{"formula": "am-InGaZnO4 with a surface OH concentration of 6.9 per nm²", "case": "C atom (bonded to H, O and 2 C) of intact adsorbed iPrOH, surface coverage 0.86 nm⁻²", "xc": "HSE06 ΔSCF on r2SCAN+rVV10 geometries", "remark": "not checked against measurements; one small patch, and a learned potential made the glass; the surface is metastable, as it has a lower form", "core-level C 1s binding-energy shift (relative to C bonded to H, O and 2 C in gaseous iPrOH) [eV]": -0.42}
{"formula": "am-SiO2 with a surface OH concentration of 4.1 per nm²", "case": "C atom (in C12H33HfN4; bonded to 3 H and N; C-N 1.44 Å; one of 3 alike) of reacted Hf(NEtMe)4 (turned into C12H33HfN4 (with H from the slab, on O)), surface coverage 0.69 nm⁻²", "xc": "r2SCAN+rVV10", "remark": "one small patch, and a learned potential made the glass; the surface is metastable, as it has a lower form; other products may be lower", "shortest bond length C-H [Å]": 1.09, "longest bond length C-H [Å]": 1.10, "height above the adsorbate-free surface's top heavy atom [Å]": 0.7}